First-principles data

We ran r2SCAN meta-GGA on O$_{2}$Ti (C2/m, No. 12) and found that its bulk modulus B is 98 GPa. Measurements on O2Ti (rutile, P42/mnm) find a bulk modulus of 216 GPa (298 K).
When the (11-28) surface plane of Ca$_{2}$SSe (P6$_{3}$/mmc, No. 194) is calculated with r2SCAN+rVV10, the surface energy is 0.86 J/m^2.
We ran the study of adsorption in HSE06 (starting from r2SCAN+rVV10's structures) on the (100) surface of Ag2ZnSnS4 (I-4) (slab: large) and found that its hybrid-DFT (HSE06) adsorption energy for *O is 1.95 eV, its hybrid-DFT (HSE06) adsorption energy for *S is 0.16 eV and its E$_{ads}$(O) − E$_{ads}$(S) (HSE06) is 1.79 eV.
We ran DFT (PBEsol) on Be3ScN3 (P63/mmc) (compare: mixture) and found that its DFT energy gap at the PBEsol level is 1.20 eV.
We ran r2SCAN+rVV10 on CsErS$_{2}$ (P6$_{3}$/mmc, No. 194) (remark: 4f moments left out) and found that its net magnetic moment μ is 0.00 μB per atom.
When the (110) surface plane of Al$_{3}$Sc$_{2}$W (P4/mmm, No. 123) is calculated with r2SCAN meta-GGA, the surface energy is 1.40 J/m^2.
When BiCuI$_{2}$O (R3m, No. 160) is calculated with HSE06+D3, the net magnetic moment μ is 0.00 μB per atom.
We ran r2SCAN+rVV10 on the (331) surface plane of InSbTh$_{2}$ (Fm-3m, No. 225) and found that its work function is 3.75 eV.
When the (130) surface of GaZr6N4 (Cmcm) is calculated with RPBE, the DFT (RPBE) adsorption energy for O* is -2.52 eV.
We ran r2SCAN meta-GGA on scheelite-type GeHfO$_{4}$ and found that its formation energy from the elements is -2.84 eV atom⁻¹.
We ran r2SCAN meta-GGA on C$_{12}$Hf$_{19}$Te$_{5}$ (P2/m, No. 10) and found that its bulk modulus B is 168 GPa.
We ran HSE06 hybrid DFT on CsScSe$_{2}$ (R-3m, No. 166) and found that its computed band gap is 2.17 eV.